Calculated properties

excess argon atom in a-Ru₅₀Ta₅₀, in one cell, at the highest saddle of the easiest endless path, with nearby atoms Ta 2.51, Ta 2.60, Ru 2.66, Ta 2.80, Ru 2.93, Ta 3.19 Å away, without zero-point energy
functional: RPBE on rescaled r²SCAN geometries
remark: not checked against measurements; a site's energy may be too low, if the glass itself settled; a most stable site has a host atom moved to another place, and a lower one may have been missed; for H in metallic glasses such barriers are mostly above the measured ones; a learned potential made the glass
diffusion activation energy: 2.74 eV

a-InGaZnO₄ obtained at a quenching rate of 3 K ps⁻¹, O atom (bonded to 1 In, 1 Ga and 1 Zn at 1.84 to 2.20 Å) (the lower in coupling of 2 such), pristine, quenched model 6
functional: HSE06 on r²SCAN geometries
remark: such values missed their lab check; a learned potential made the glass; the sign means little, as η is near 1
¹⁷O quadrupolar coupling constant C_Q: -3.13 MHz

free-standing 4-cation-layer film of hexagonal P-3m1 La₂O₃ with (0001) faces, 2 oxygen atoms added as peroxide on each side per 53 Å² cell, 2×2 in-plane supercell, Miller indices from a 3.9×3.9×6.1 Å cell
functional: r²SCAN+rVV10
remark: not checked against measurements
effective coordination number in cation layer 1 from the surface, averaged over both faces: 5.1
effective coordination number in cation layer 2 from the surface, averaged over both faces: 6.3

hydroxylated α-phase Al₂O₃(0001) at 15.3 bridging OH per nm², reaction O-H* + Si(OMe)4 → O-Si(OMe)3* + MeOH (first ligand exchange), computational cell spanning 1.37 nm^2
functional: HSE06-D3(BJ)//r²SCAN+rVV10
remark: not checked against measurements
ΔE_ads of the pre-reaction complex (negative when bound): -0.89 eV
energy of the separated products relative to the separated reactants: -0.61 eV
reaction energy at the best site found, after byproduct desorption and relative to the separated reactants: -0.80 eV
reaction energy from isolated reactants to adsorbed products (before desorption): -1.33 eV
desorption energy of the gas-phase product: 0.71 eV

Ti₂CN (space group I4₁/amd, #141), F interstitial defect, most stable site, F takes a site of N and pushes that atom out, F next to 6 Ti and 2 C and 1 N, one N atom moved from its own site to a site of C, host C displaced off the lattice sites, F taken from F2 gas
functional: RPBE on rescaled r²SCAN geometries
remark: not checked against measurements; the lowest interstitial has a host atom off its site, which may take a high barrier to reach; in the undisturbed crystal it would dissolve less, bind to vacancies much more strongly and perhaps move faster
solution energy without ZPE correction: 1.11 eV
energy of dissolution (r2SCAN ZPVE included): 1.14 eV

amorphous Zn₂SiO₄ network, reaction Si-O + HCl → Si-Cl + H-O of one molecule with one Si-O bond, attack at Si with 4 O nearest neighbors, breaking a typical 1.65 Å bond to O, which has 1 Si and 2 Zn neighbors and bond angles of 117° and 134° with that bond
functional: rev-vdW-DF2 on r²SCAN+rVV10 geometries
remark: the same calculation in r2SCAN+rVV10 missed its lab check on reaction energies; a learned potential made the glass; other bonds change too; the search is unsure in glasses with a metal; the molecule splits at another bond first; the attacked bond doesn't fully break
product-state energy with the free molecule plus empty glass as the zero of energy (negative = more stable): 2.52 eV

the gas-phase dissociative ionization e⁻ + Htriaz → (CH3)2CHNNNH⁺ + iPr + 2 e⁻, parent molecule: 1,3-diisopropyltriazene
functional: CCSD(T)//ωB97X-D3(BJ)
thermodynamic threshold (T = 0 K): 10.40 eV

(01-12) surface of α-AlF₃ at its pentacoordinate site, reaction Al(SCH3)2* + F* + CH3SH(g) → Al(SCH3)3* + HF(g) at a top Al atom (originally bonded to 5 F), in-plane supercell area: 1.92 nm2
functional: ωB97M-V//r²SCAN+rVV10
remark: not checked against measurements; a state may be metastable
reaction energy ΔE for taking up the ligand: 2.05 eV

beta-Ga₂O₃ (space group C2/m, #12), Ir-on-Ga substitution, at the Ga site with 6 O neighbors (average distance 2.00 Å), spin moment 2 μB in the +2 charge state and 1 μB in the +1 charge state
functional: HSE06
remark: such values missed their lab check
FWHM at 0 K of the luminescence from electron capture by a centre of charge +2: 0.51 eV

reaction Ru(C2H5)Cp(CO)2* → Ru(C2H5)Cp(CO)* + CO* on Ru(0001) precovered with 10.1 O per nm², periodic surface cell of 1.59 square nanometres
functional: harmonic transition-state theory on RPBE//rev-vdW-DF2
remark: may be too fast, as any rise to the separated fragments isn't counted; the reactant is unbound in this method, so this means little
decadic logarithm of the forward rate coefficient in s⁻¹ at 200 °C: 11.0
decadic logarithm of the forward rate coefficient in s⁻¹ at 300 °C: 11.3
decadic logarithm of the forward rate coefficient in s⁻¹ at 400 °C: 11.5

amorphous In-Ga-Zn oxide (In:Ga:Zn = 2:1:2), Ga atom (bonded to 4 O; 3.24 Å from the defect) at an O vacancy with one H 3.5 Å away (charge -1; as H on metal; the missing O was bonded to 1 In, 1 Ga and 1 Zn; the metals nearest to the vacant site are Zn at 1.7 Å, In at 1.9 Å, In at 2.4 Å, Zn at 3.3 Å and In at 3.4 Å)
functional: LAK on r²SCAN geometries
remark: such values missed their lab check; a learned potential made the glass; it may ionize in a larger cell; metals trap two of the electrons, and in HSE06 such forms are almost never as stable as charge +1
quadrupole interaction constant C_Q of the ⁷¹Ga nucleus: -12.9 MHz

the reaction 1/2 [Cu(Me-amd)]2(g) + 2 [AlH(CH3)2]2(g) → CuAl(s) + Al(Me-amd)(CH3)2(g) + 2 Al(CH3)3(g) + 2 H2(g), Me-amd: N,N'-dimethylacetamidinate
functional: ωB97M-V with measured sublimation enthalpies and rev-vdW-DF2's formation energy of the solid
remark: this method missed its lab check
ΔH_rxn(298 K): -1.23 eV

the reaction Si2H6* → 2 SiH3* on Co/Si-terminated CoSi(100) precovered with 1.3 iPr-amd per nm², 1.56 nm² cell, iPr-amd: N,N'-diisopropylacetamidinate
functional: RPBE//rev-vdW-DF2
remark: it may split as it lands; the barrier may be too high, as the path starts above the reactants' lowest state
activation energy from the adsorbed reactant: 1.14 eV

O diffusion along the coincidence interface of Ir(111) with two sheets of graphene, near-coincidence match of 13:16 surface cells, in-plane rotation 13.9°, misfit accommodated by straining graphene -0.5% and -0.5%
functional: RPBE+D4
remark: the same calculation in r2SCAN missed its lab check; an idealized interface
solute segregation energy from the preferred site in bulk iridium (negative for binding): -4.34 eV

reaction in water in which H₂O₂ oxidizes the Si–H bond of Si(SiH₃)₃–H (a molecular model of silicon), single-step oxidation in 1 M etchant, 3 extra water molecules treated explicitly
functional: ωB97M-V/SMD//B3LYP-D4
remark: this method missed its lab check; the change with temperature is unreliable
largest free energy barrier at 80 °C measured from the reactants or any preceding minimum: 157.0 kJ/mol
log10 of the per-bond transition state theory rate in s⁻¹ at 80 °C in 1 M etchant: -10.4

SiMe3(NMe2) adsorbed on β-Si3N4(0001) with 6.0 Si-H and 6.0 NH per nm², adsorbed as the whole molecule, 0.67 per square nanometre
functional: ωB97M-V//r²SCAN+rVV10
remark: not checked against measurements
E_slab+ads − E_slab − E_ads,free: -0.67 eV